Computed values

A film, in (10-10) orientation, of Sc$_6$Zr$_2$Ag (~15 Å thick, indexed on the ordered crystal's axes) was studied in HSE, where its calculated energy gap equals 0.00 eV.